cubic Pt(111) on top of cubic Po(100) by r2SCAN+rVV10 → W_sep 2.11 J/m^2, minimum interfacial distance 2.71 Å, ΔΦ (Pt relative to Po) 1.23 eV
cubic NbN(100) on top of cubic AlSb(100) by r2SCAN+rVV10 → minimum interfacial distance 1.91 Å, interface dipole Δ -1.57 eV
trigonal Ta2C(10-10) on top of orthorhombic MoP2(010) by r2SCAN+rVV10 → W_sep 5.32 J/m^2, minimum interfacial distance 2.49 Å, ΔΦ (Ta2C relative to MoP2) -0.53 eV
Pmmn Cu3Sn(001) on P-3m1 CaZn2As2(10-11) by r2SCAN+rVV10 → minimum interfacial distance 2.43 Å, interface dipole Δ 0.68 eV
monolayer MoSe2 on Pt(111) by r2SCAN+rVV10 with HSE06 band edges (remark: this method failed a lab check: a barrier's change between two contacts, against spectra) → electron Schottky barrier 1.042 eV, hole Schottky barrier 0.763 eV
F-43m GaP(110) on Amm2 BaTiO3(010) by r2SCAN+rVV10 with HSE06 band edges → VBO (GaP − BaTiO3) 3.26 eV, CBO (GaP − BaTiO3) 1.96 eV
trigonal Sb2Te(0001) on top of hexagonal Co(0001) by r2SCAN+rVV10 → W_sep 1.55 J/m^2, minimum interfacial distance 2.63 Å, ΔΦ (Sb2Te relative to Co) -0.87 eV
O-terminated diamond(001)–NbN interface by r²SCAN → interface energy -4.55 J/m^2